Computed values

At the r2SCAN level, LiYCl₄ (space group I4₁/a, #88) shows a Vzz(Li) of 0.095 ×10²¹ V/m², a Li quadrupolar asymmetry parameter ηQ of 0.00, an absolute value of eQV_zz/h at the lithium nucleus of 0.092 MHz, a highest NQR transition frequency for Li of 0.046 MHz, a Vzz(Y) of 0.27 ×10²¹ V/m² and an Y quadrupolar asymmetry parameter ηQ of 0.00. At the r2SCAN level, Ba₂SrGa₂Si₂ (space group Immm, #71) shows a Vzz(Ba) of -1.62 ×10²¹ V/m², a Ba quadrupolar asymmetry parameter ηQ of 0.03, an absolute value of eQV_zz/h at the barium nucleus of 9.26 MHz, a highest NQR transition frequency for Ba of 4.63 MHz, a Vzz(Sr) of 1.85 ×10²¹ V/m² and a Sr quadrupolar asymmetry parameter ηQ of 0.67. At the r2SCAN level, Mg₃WRh₄ (space group I4/mmm, #139) shows a Vzz(W) of -1.11 ×10²¹ V/m², a W quadrupolar asymmetry parameter ηQ of 0.00, a Vzz(Rh) of 3.87 ×10²¹ V/m² and a Rh quadrupolar asymmetry parameter ηQ of 0.22. According to r2SCAN, Cu6FeGeS8 (space group F-43m) has a Vzz(Cu) of -0.92 ×10²¹ V/m², a Cu quadrupolar asymmetry parameter ηQ of 0.16, an absolute value of eQV_zz/h at the copper nucleus of 4.91 MHz, a highest NQR transition frequency for Cu of 2.47 MHz, a Vzz(Fe) of 0.00 ×10²¹ V/m² and a Vzz(Ge) of 0.00 ×10²¹ V/m². At the r2SCAN+rVV10 level, MoAt3 (space group P63/mcm) shows a Vzz(Mo) of -0.83 ×10²¹ V/m², a Mo quadrupolar asymmetry parameter ηQ of 0.00, an absolute value of eQV_zz/h at the molybdenum nucleus of 0.443 MHz, a highest NQR transition frequency for Mo of 0.133 MHz, a Vzz(At) of -85.9 ×10²¹ V/m² and an At quadrupolar asymmetry parameter ηQ of 0.48. According to r2SCAN, SrCuScS3 (space group P21/m) has a Vzz(Sr) of 2.03 ×10²¹ V/m², a Sr quadrupolar asymmetry parameter ηQ of 0.65, an absolute value of eQV_zz/h at the strontium nucleus of 15.0 MHz, a highest NQR transition frequency for Sr of 2.41 MHz, a Vzz(Cu) of 1.20 ×10²¹ V/m² and a Cu quadrupolar asymmetry parameter ηQ of 0.61. At the r2SCAN level, KNaP₃ (space group Fmmm, #69) shows a Vzz(K) of -1.24 ×10²¹ V/m², a K quadrupolar asymmetry parameter ηQ of 0.54, an absolute value of eQV_zz/h at the potassium nucleus of 1.81 MHz, a highest NQR transition frequency for K of 0.946 MHz, a Vzz(Na) of 0.67 ×10²¹ V/m² and a Na quadrupolar asymmetry parameter ηQ of 0.07. At the r2SCAN level, Pd₂Zn (space group Pnma, #62) shows a Vzz(Zn) of 1.86 ×10²¹ V/m², a Zn quadrupolar asymmetry parameter ηQ of 0.16, an absolute value of eQV_zz/h at the zinc nucleus of 5.48 MHz and a highest NQR transition frequency for Zn of 1.64 MHz.